First-principles data

Formula, Case, Functional, Remark, "Core-level C 1s binding energy (from the vacuum level of the adsorbate-free surface, calibrated to one measured line) [eV]"
"dried amorphous SiO2, with strained, exposed Si and 1.4 free OH per nm²", "C atom (bonded to 2 H and 2 C; C-C 1.52 to 1.54 Å) of intact adsorbed (benzene)(1,3-cyclohexadiene)ruthenium, coverage 0.69 per nm²", r²SCAN ΔSCF on r²SCAN+rVV10 geometries, "its lab check passed, but had no case like this; one small patch, and a learned potential made the glass; the surface is metastable, as it has a lower form", 290.83